First-principles data

When the reaction Co(CO)$_{2}$(NO)(N$_{2}$)(g) + e⁻ → Co(CO)(NO)(N$_{2}$)⁺(g) + CO(g) + 2e⁻ is calculated with PBE0-D3(BJ)//ωB97X-D3(BJ) (remark: not checked against measurements), the 0 K thermochemical threshold energy is 8.70 eV. When the gas-phase dissociative ionization e⁻ + TaF2Cl3 → TaFCl3 + F⁺ + 2 e⁻ is calculated with ωB97M-V//ωB97X-D3(BJ) (remark: not checked against measurements), the 0 K thermochemical threshold energy is 22.94 eV. We ran B2GP-PLYP-D3(BJ)//ωB97X-D3(BJ) on the gas-phase dissociative electron attachment e⁻ + SiCl3(OPh) → SiCl3⁻ + OPh (remark: not checked against measurements; spin-contaminated) and found that its 0 K thermochemical threshold energy is 1.53 eV. We ran PBE0-D3(BJ)//ωB97X-D3(BJ) on the gas-phase dissociative electron attachment e⁻ + InMe2Br → InMe2⁻ + Br (remark: not checked against measurements) and found that its 0 K thermochemical threshold energy is 2.63 eV. We ran B2GP-PLYP-D3(BJ)//ωB97X-D3(BJ) on the gas-phase dissociative electron attachment e⁻ + Hf(OtBu)4 → Hf(OtBu)3 + OtBu⁻ (remark: not checked against measurements) and found that its 0 K thermochemical threshold energy is 3.55 eV. When the gas-phase ion-pair formation e⁻ + PH(OMe) → P(OMe)⁺ + H⁻ + e⁻ is calculated with ωB97M-V//ωB97X-D3(BJ) (remark: not checked against measurements), the 0 K thermochemical threshold energy is 10.19 eV. When the gas-phase dissociative ionization e⁻ + MgEtCl → MgCl + C2H5⁺ + 2 e⁻ is calculated with r2SCAN-D4//ωB97X-D3(BJ) (remark: not checked against measurements), the 0 K thermochemical threshold energy is 10.39 eV. When the gas-phase dissociative ionization e⁻ + FeCp(NH2) → Fe(NH2) + Cp⁺ + 2 e⁻ is calculated with r2SCAN-D4//ωB97X-D3(BJ) (remark: not checked against measurements; a ground state's spin is unsure), the 0 K thermochemical threshold energy is 11.85 eV. We ran B2GP-PLYP-D3(BJ)//ωB97X-D3(BJ) on the gas-phase dissociative ionization e⁻ + SiCl3(NEtMe) → SiCl2(NEtMe) + Cl⁺ + 2 e⁻ (remark: not checked against measurements) and found that its 0 K thermochemical threshold energy is 17.55 eV. When the gas-phase ion-pair formation e⁻ + GaMe2(CH2Ph) → GaMe(CH2Ph)⁺ + CH3⁻ + e⁻ is calculated with PBE0-D3(BJ)//ωB97X-D3(BJ) (remark: not checked against measurements), the 0 K thermochemical threshold energy is 8.94 eV. When the gas-phase dissociative ionization e⁻ + ZrOI2 → ZrOI⁺ + I + 2 e⁻ is calculated with PBE0-D3(BJ)//ωB97X-D3(BJ) (remark: not checked against measurements; includes a large, rough spin-orbit shift), the 0 K thermochemical threshold energy is 10.69 eV. We ran ωB97M-V//ωB97X-D3(BJ) on the gas-phase dissociative electron attachment e⁻ + SnMe2F → SnMe2⁻ + F (remark: not checked against measurements) and found that its 0 K thermochemical threshold energy is 3.32 eV. When the gas-phase dissociative electron attachment e⁻ + PbMe → Pb⁻ + CH3 is calculated with PBE0-D3(BJ)//ωB97X-D3(BJ) (remark: not checked against measurements), the 0 K thermochemical threshold energy is 1.04 eV. When the reaction Se(SiH$_{3}$)$_{2}$(g) + e⁻ → Se(SiH$_{3}$)⁺(g) + SiH$_{3}$(g) + 2e⁻ is calculated with CCSD(T)//ωB97X-D3(BJ) (remark: not checked against measurements), the 0 K thermochemical threshold energy is 12.34 eV. We ran B2GP-PLYP-D3(BJ)//ωB97X-D3(BJ) on the reaction InCl$_{3}$(OH$_{2}$)(g) + e⁻ → InCl$_{3}$⁺(g) + H$_{2}$O(g) + 2e⁻ (remark: not checked against measurements) and found that its 0 K thermochemical threshold energy is 11.79 eV. When the gas-phase ion-pair formation e⁻ + SiF2(OiPr) → SiF(OiPr)⁺ + F⁻ + e⁻ is calculated with ωB97M-V//ωB97X-D3(BJ) (remark: not checked against measurements), the 0 K thermochemical threshold energy is 10.22 eV.